Simulation summary

At the r2SCAN level, Hg1 Mg2 Sr1 [No. 63] shows an energy width of the hyperbolic regime of 0.00 eV, a chroma √(a*² + b*²) of 4, a CIELAB lightness of 85, an a* (redness/greenness) of -2, a CIE b* of -4 and a smallest principal value of ħω_p of 3.43 eV.

At the r2SCAN level, Li1 Zn2 [No. 63] shows an energy width of the hyperbolic regime of 0.00 eV, a chroma √(a*² + b*²) of 5, a CIELAB lightness of 83, an a* (redness/greenness) of 1, a CIE b* of 5 and a smallest principal value of ħω_p of 6.50 eV.

According to r2SCAN, In3 Mg1 Sr1 [No. 119] has an energy width of the hyperbolic regime of 0.30 eV, a chroma √(a*² + b*²) of 1, a CIELAB lightness of 81, an a* (redness/greenness) of 1, a CIE b* of 1 and a smallest principal value of ħω_p of 3.10 eV.

At the r2SCAN+rVV10 level, Hg1 N5 Si2 Ti2 [No. 156] shows an energy width of the hyperbolic regime of 1.17 eV, a chroma √(a*² + b*²) of 26, a CIELAB lightness of 66, an a* (redness/greenness) of 3, a CIE b* of 26 and a smallest principal value of ħω_p of 0.15 eV.

At the r2SCAN+rVV10 level, Hf2 N3 Tl1 [No. 166] shows an energy width of the hyperbolic regime of 0.05 eV, a chroma √(a*² + b*²) of 9, a CIELAB lightness of 55, an a* (redness/greenness) of 1, a CIE b* of -9 and a smallest principal value of ħω_p of 1.66 eV.

At the r2SCAN level, Ba1 Pt1 Sr1 [No. 62] shows an energy width of the hyperbolic regime of 0.00 eV, a chroma √(a*² + b*²) of 24, a CIELAB lightness of 70, an a* (redness/greenness) of 5, a CIE b* of 23 and a smallest principal value of ħω_p of 1.47 eV.

At the r2SCAN level, antiperovskite Ni₃InC shows an energy width of the hyperbolic regime of 0.00 eV, a chroma √(a*² + b*²) of 16, a CIELAB lightness of 71, an a* (redness/greenness) of 2, a CIE b* of 16 and a smallest principal value of ħω_p of 3.99 eV.

At the r2SCAN+rVV10 level, PdTeSe [P3m1] shows an energy width of the hyperbolic regime of 0.00 eV, a chroma √(a*² + b*²) of 2, a CIELAB lightness of 90, an a* (redness/greenness) of -1, a CIE b* of 2 and a smallest principal value of ħω_p of 4.66 eV.